Calculations on the Zr4NiZn3(110) surface (P4/mmm, #123) (4.6 Å film) with PBEsol yield a work function of 3.8 eV. With r²SCAN+D3(BJ), we obtain for the ScAgSe2(100) surface (P2_12_12_1, #19) (7.9 Å film) (remark: doubtful: it includes the strain energy of another functional's geometry) a surface energy of 0.6 J/m2. Calculations on a Zr-on-Ca substitution in CaTi3Bi4 (Fmmm, #69) (1 in 4) with HSE06 yield a density of states within about 0.4 eV of the Fermi level of 0.332 states/eV per atom. Calculations on La2Zn2Al3 (P21/m) with PBEsol yield a density of states within about 0.4 eV of the Fermi level of 0.618 states/eV per atom. With HSE06, we obtain for LuTi2Ir2 (Fmmm, #69) a calculated band gap of 0.0 eV. With HSE06, we obtain for the TaNiAl2(110) surface (P4/mmm, #123) (8.0 Å film) a calculated band gap of 0.0 eV. With r²SCAN+SOC, we obtain for neutral antisite Mg on the Rh sublattice in CaMg4Rh (Pmma, #51) (24-atom cell) a density of states within about 0.4 eV of the Fermi level of 0.522 states/eV per atom. Calculations on a Pb-on-Mo substitution in scheelite-type barium molybdate(VI) (I4_1/a, #88) (1 in 4) with r2SCAN yield a net spin moment of the cell of 2 μB and a largest spin moment on one atom of 0.884 μB.